First-principles data

crystal  system  theory  remark  result
CHCHC adsorbed on the Rh (100) facet  -  rev-vdW-DF2  -  net Bader charge on the adsorbate -0.46 e; work function change on adsorption (one adsorbate per 1.16 nm²) -0.35 eV; highest harmonic wavenumber of the adsorbate 3028 cm-1
N2 adsorbed on Ru(0001) precovered with 2.0 CH2CHCHCH2 per nm²  1.02 nm² cell  rev-vdW-DF2  -  net Bader charge on the adsorbate -0.34 e; work function change on adsorption 0.26 eV; highest harmonic wavenumber of the adsorbate 2055 cm-1
iPrOH adsorbed on fluorinated monoclinic ZrO2(-111), with 18.0 F per nm²  coverage 0.75 per nm², intact  r2SCAN+rVV10  the surface is metastable, as it has a lower form; a bond of the surface opens  net Bader charge on the adsorbate 0.11 e; vacuum level shift on adsorption -0.68 eV
SiCl$_3$ adsorbate on the silicon-terminated (10-12) face of NbSi$_2$ already covered by 3.9 additional silicon atoms per square nanometer  supercell area of 1.53 nm²  rev-vdW-DF2  the surface itself rearranges; the search may have missed a lower arrangement of the layer  net Bader charge on the adsorbate -0.23 e; work function change on adsorption 0.27 eV; highest harmonic wavenumber of the adsorbate 550 cm-1